ωB97M-V//ωB97X-D3(BJ) gives gaseous CrO2(NMe2)2 (name: bis(dimethylamido)dioxochromium) a Cr(3d) character of the attached electron's orbital at the anion's equilibrium geometry of 57 %, an O(2p) character of the attached electron's orbital at the anion's equilibrium geometry of 17 %, a N(2p) character of the attached electron's orbital at the anion's equilibrium geometry of 16 %, an added-electron orbital character not attributable to occupied free-atom shells (geometry-optimized anion) of 4 % and an RMS radius of the excess-electron orbital in the relaxed anion of 1.5 Å.